K2TeBr2Cl4 (I4/m), (101) surface by r²SCAN+rVV10 -> ionization energy 6.3 eV